Simulation summary

## bare Ta(110), Cl atom (bonded to 3 Ta of the surface; one of 2 alike) of reacted BCl3 (split into BCl (on Ta) and 2 × Cl (on Ta)), coverage 0.81 per nm²
r²SCAN+rVV10 results
remark: other products may be lower
min. Cl-Ta bond length (to surface): 2.52 Å
d_max(Cl–Ta) to the surface: 2.67 Å
height along the surface normal, measured from the adsorbate-free slab's topmost heavy atom: 1.9 Å